DFT results

[GGA-PBE] CePbGa2O6 in R32, -0.75% uniaxial strain along [0001]: a-axis lattice constant = 5.592 Å, c-axis length = 13.36 Å, mass density = 8.024 g/cm3, mean nearest-neighbour distance = 2.073 Å, min. Ga–1NN distance = 1.978 Å, longest center-to-vertex distance in the Ga coordination polyhedron = 2.054 Å
[GGA-PBEsol] ordered Rb0.5K0.5Au in Fm-3m, under 2 GPa: a-axis lattice constant = 7.671 Å, mass density = 7.629 g/cm3, mean nearest-neighbour distance = 3.322 Å, min. K–1NN distance = 3.322 Å, longest center-to-vertex distance in the K coordination polyhedron = 3.322 Å, volumetric change = -8.655 %
[GGA-PBE] Mo4V in Fmmm: a-axis lattice constant = 3.136 Å, cell parameter along the b axis = 4.452 Å, c-axis length = 21.96 Å, mass density = 9.418 g/cm3, mean nearest-neighbour distance = 2.672 Å
[LDA] Mg2Zn3O5 in Cm: a-axis lattice constant = 10.55 Å, cell parameter along the b axis = 3.201 Å, c-axis length = 7.807 Å, mass density = 4.709 g/cm3, mean nearest-neighbour distance = 1.948 Å, cell angle beta (conventional cell) = 119.7 °